DFT results

r2SCAN+rVV10 run on Na₆O(SO₄)₂ (Fm3̄m) finished: formation energy per atom = -1.9 eV per atom
r2SCAN run on MgAl₂₈O₄₂ (R3̄), spin-unpolarized finished: formation energy per atom = -3.1 eV per atom
r2SCAN+rVV10 run on SrGaGe (P6₃/mmc) finished: formation energy per atom = -0.7 eV per atom
r2SCAN run on NiIrSi (F-43m) finished: formation energy per atom = -0.6 eV per atom